Simulation summary

- HfZr (P-6m2), (11-20) surface, 6.4 Å film: GGA-PBE (remark: doubtful) electronic density of states near the Fermi level (within about 0.2 eV) 1.113 states/eV per atom
- PdNiSi2 (P21/m): DFT-LDA electronic density of states near the Fermi level (within about 0.2 eV) 0.310 states/eV per atom
- AgAlTe$_2$ (silver aluminium telluride) (P3m1): GGA-PBE electronic density of states near the Fermi level (within about 0.2 eV) 0.180 states/eV per atom, average Fermi velocity 2.859 10⁵ m/s
- B2 nickel monoaluminide, (110) surface plane, 10.2-Å-thick slab: GGA-PBE electronic density of states near the Fermi level (within about 0.2 eV) 0.494 states/eV per atom
- L12 PdNi3 (Pm-3m), (111) surface, 8.4 Å film: AM05 electronic density of states near the Fermi level (within about 0.2 eV) 1.909 states/eV per atom, DOS spin polarization near E$_F$ -82.95 %, largest on-site spin moment 0.731 Bohr magnetons
- Ti3Pb (P63/mmc), (0001) surface, 9.5 Å film: GGA-PBE electronic density of states near the Fermi level (within about 0.2 eV) 1.506 states/eV per atom
- tantalum niobium nitride (TaNbN$_2$) (P$\bar{6}$m2), (11$\bar{2}$0) surface plane, 8.9-Å-thick slab: GGA-PBE electronic density of states near the Fermi level (within about 0.2 eV) 0.359 states/eV per atom
- VC (vanadium monocarbide), (001) film, ca. 8 Å thick, outermost vanadium exchanged for zirconium: GGA-PBEsol electronic density of states near the Fermi level (within about 0.2 eV) 0.480 states/eV per atom
- Y-Ti-Ga compound YTi$_2$Ga$_4$ (I4/mmm), (101) surface plane, 12.5-Å-thick slab: optB88-vdW electronic density of states near the Fermi level (within about 0.2 eV) 0.768 states/eV per atom
- Li-Zn compound LiZn, (111) film, ca. 14 Å thick, outermost lithium exchanged for palladium: GGA-PBEsol (remark: doubtful) electronic density of states near the Fermi level (within about 0.2 eV) 0.309 states/eV per atom
- D022 VNi3 (I4/mmm), (100) surface, 5.2 Å film: GGA-PBE electronic density of states near the Fermi level (within about 0.2 eV) 1.421 states/eV per atom
- Ir (iridium), (110) surface plane, 6.8-Å-thick slab: GGA-PBE electronic density of states near the Fermi level (within about 0.2 eV) 1.570 states/eV per atom
- NbTaCN (R$\bar{3}$m): GGA-PBEsol electronic density of states near the Fermi level (within about 0.2 eV) 0.287 states/eV per atom
- SnHfS$_3$Se (Cm): PBE+D3(BJ) (remark: doubtful) electronic density of states near the Fermi level (within about 0.2 eV) 0.099 states/eV per atom
- tantalum niobium silicide (Ta$_2$NbSi$_6$) (C222), (001) surface plane, 19.7-Å-thick slab: DFT-LDA electronic density of states near the Fermi level (within about 0.2 eV) 0.569 states/eV per atom
- TaC (P63mc), (10-10) surface, 8.8 Å film: GGA-PBEsol (remark: doubtful) electronic density of states near the Fermi level (within about 0.2 eV) 0.352 states/eV per atom